Computed values

Task: estimate the ωB97M-V without VV10//ωB97X-D3(BJ) result for gaseous HfCp2Me (name: bis(cyclopentadienyl)(methyl)hafnium) (remark: not checked against measurements).
Answer: electronic contribution to the mean static polarizability 23.1 Å^3

Task: estimate the r2SCAN + T-matrix and Boltzmann transport result for the Bᵢ defect in GaN (gallium mononitride) (charge +3, no free-carrier scattering, 1e20 defects/cm³, averaged over directions) (remark: this method missed its lab check on dopants that give free carriers; the defect's scattering is probably a little low).
Answer: kL (T = 300 K, boundary scattering length 20 nm) 13.5 W/mK, kL (T = 300 K, boundary scattering length 100 nm) 24.5 W/mK and kL (T = 300 K, boundary scattering length 1000 nm) 37.5 W/mK

Q: What does rev-vdW-DF2 give for solid Co(C15H21Si) (C15H21Si has SMILES CC1=C(C)C(C[Si](C)(C)c2ccc[cH-]2)=C1C) (molecular crystal, space group P-1, 4 formula units per primitive cell)?
A: The mean Co-C bond length is 2.017 Å, the shortest intermolecular C···H distance is 2.57 Å, the shortest intermolecular Si···H distance is 3.04 Å, the intermolecular d_min(H···H) is 2.12 Å and the shortest intermolecular Co···C distance is 4.27 Å.

Q: What does r2SCAN+rVV10 give for initially bare diamond(100), with symmetric dimers (2×1), after adsorbing 15.8 F per nm² (1.01 nm² cell) (remark: r2SCAN+rVV10's magnetism here may be an artefact; this method missed its lab check on level shifts)?
A: The vacuum potential energy step change from the unmodified surface, relative to the deep-slab potential is 1.54 eV.

Q: What does ωB97M-V//ωB97X-D3(BJ) give for bond cleavage in gaseous FeH(CO)⁻ yielding Fe(CO)⁻ and a neutral H atom (remark: not checked against measurements; spin-contaminated)?
A: The dissociation energy at 0 K is 3.15 eV.

Task: estimate the DFT-r2SCAN result for a Ga atom (bonded to 4 O; 3.64 Å from the defect) at an O vacancy (charge 0; the missing O was bonded to 2 In, 1 Ga and 1 Zn; nearest metals In at 1.8 Å, In at 1.9 Å, Ga at 2.2 Å, Zn at 2.5 Å and Ga at 3.6 Å) in amorphous multicomponent oxide with In, Ga and Zn cations in a mole ratio of 1:3:2 (remark: such values missed their lab check; a learned potential made the glass).
Answer: C_Q(⁷¹Ga) 13.3 MHz and asymmetry parameter of the nuclear quadrupole interaction 0.81

Q: What does RPBE//r2SCAN+rVV10 give for the reaction 1/2 Br2(g) → Br(surface) on initially bare NiAl(110), after adsorbing 4.3 Br per nm² (0.92 nm² cell) (remark: r2SCAN+rVV10 missed its lab check)?
A: The mean reaction energy between zero coverage and this coverage is -1.23 eV and the incremental reaction energy, averaged from 1.1 per nm² up to this coverage is -1.24 eV.

Q: What does HSE06-D3(BJ)//r2SCAN+rVV10 give for the reaction O-[C4H12NSi]* + Hf(OiPr)4 → O-Hf(OiPr)3* + [C4H12NSi]OiPr (Hf(OiPr)4 = tetraisopropoxohafnium) at a full inhibitor layer of bis(dimethylamino)dimethylsilane (bound by SiMe2(NMe2)2 + H* → SiC4H12N* + C2H7N; 2.1 per nm²) on amorphous SiO2 with 4.1 OH per nm² (1.45 nm² cell) (remark: not checked against measurements; one patch of a glass that a learned potential made; the slab has a lower form)?
A: The reaction energy to the adsorbed products, relative to the separated reactants is 0.25 eV and the ΔEr for non-interacting reactants going to non-interacting products is -0.24 eV.

Task: estimate the DFT-r2SCAN result for the Cu_Ta defect in Ta (elemental tantalum) (space group Im-3m, cubic) (remark: the same calculation in PBEsol missed its lab check).
Answer: Ω_rel -5.6 Å^3, dE_f/dε for biaxial strain in the (110) plane, tension positive 68 meV/% and strain derivative of the defect formation energy under uniaxial tension along [100] 18 meV/%

Q: What does PBE0-D3(BJ)//ωB97X-D3(BJ) give for e + OsH → Os+ + H- + e (ion-pair production, gas phase) (remark: not checked against measurements)?
A: The thermochemical threshold at 0 K is 10.24 eV.

Task: estimate the r2SCAN-D4//ωB97X-D3(BJ) result for the gas-phase dissociative ionization e⁻ + PH2(NHMe) → PH(NHMe)⁺ + H + 2 e⁻ (remark: not checked against measurements).
Answer: thermochemical threshold at 0 K 10.15 eV

Task: estimate the transition-state theory on rev-vdW-DF2//r2SCAN+rVV10 result for the reaction [C4H9O3P]H* + MoCl5 → [C4H9O3P]MoCl4* + HCl at a full inhibitor layer of butylphosphonic acid (bound by BuPO3H2 + OH* → PC4H10O3* + H2O; 4.7 per nm²), less one molecule per cell, on amorphous Ta2O5 with 4.7 OH per nm² (1.27 nm² cell, gas at 10 Pa) (remark: not checked against measurements; a chelated product may be lower; from a constrained structure, not a true saddle; one patch of a glass that a learned potential made; the products lie above the transition state; the reference layer relaxed to a lower form; the separated products may be too high; the slab has a lower form; with estimated vibrations).
Answer: log10 of net reaction events per site per second at 250 °C, disregarding competing reactions 3.0, log10 of net reaction events per site per second at 400 °C, disregarding competing reactions 2.6 and log10 of net reaction events per site per second at 550 °C, disregarding competing reactions 2.3